Simulation summary

At the r²SCAN level, the Ti4Cu2In5(1 0 0) surface [P2/m] shows an E_surf of 1.11 J/m^2.

According to r²SCAN, the Dy2AuZn16(0001) surface [R3m] has an E_surf of 1.15 J/m^2.

According to r²SCAN, the (321) surface of Tc5Si3 [I4/mcm] has an E_surf of 2.43 J/m^2.

According to r²SCAN+rVV10, the (100) surface of rock-salt SrS [Fm-3m] has an E_surf of 0.57 J/m^2.

At the r²SCAN level, the GeV4Te8(1 0 0) surface [F-43m] shows an E_surf of 0.21 J/m^2.

At the r²SCAN level, the Ti8Si(3 0 1) surface [I4/mmm] shows an E_surf of 2.03 J/m^2.

At the r²SCAN level, the Ga3AlN4(1 0 0) surface [Pmn2_1] shows an E_surf of 2.10 J/m^2.

According to r²SCAN, the Y2GaGe2(0 1 0) surface [Immm] has an E_surf of 0.93 J/m^2.

According to r²SCAN, the (101) surface of Nd3CuGe2 [Pnma] has an E_surf of 0.94 J/m^2.

At the r²SCAN level, the A15 Zr3Hg(2 1 0) surface shows an E_surf of 1.88 J/m^2.

According to r²SCAN, the Nb3SiC(1 5 0) surface [Cmcm] has an E_surf of 2.39 J/m^2.

At the GGA-PBEsol level, the (201) surface of KSn3Te4 [Cmmm] shows an E_surf of 0.20 J/m^2.

According to r²SCAN+rVV10, the (103) surface of Tl9SbTe6 [I4] has an E_surf of 0.35 J/m^2.

According to r²SCAN+rVV10, the beta-Ag2Se(0 2 1) surface has an E_surf of 0.59 J/m^2.

According to GGA-PBEsol, the WNi3(0 2 1) surface [Pmmn] (no spin) has an E_surf of 2.82 J/m^2.

At the r²SCAN+rVV10 level, the (113) surface of La2Zn5Al [Amm2] shows an E_surf of 1.30 J/m^2.

According to r²SCAN, the Zn3BeS4(11-20) surface [R3m] has an E_surf of 0.49 J/m^2.

At the r²SCAN level, the (10-12) surface of LaTaSi3 [P63/mmc] shows an E_surf of 1.51 J/m^2.

At the r²SCAN level, the Zr2Zn3Ga(02-21) surface [R-3m] shows an E_surf of 1.72 J/m^2.

At the r²SCAN level, the Y3BiO7(0 0 1) surface [Cmcm] shows an E_surf of 1.12 J/m^2.

According to r²SCAN, the HoTlIn(1 3 1) surface [Cmmm] has an E_surf of 0.81 J/m^2.

At the r²SCAN level, the NdCoAsH(2 0 1) surface [P4/nmm] shows an E_surf of 1.29 J/m^2.

According to r²SCAN, the (3-1-21) surface of Zn2SiO4 [R-3] has an E_surf of 1.24 J/m^2.

According to r²SCAN+rVV10, the Hg2SiTe4(1 1 2) surface [I-4] has an E_surf of 0.42 J/m^2.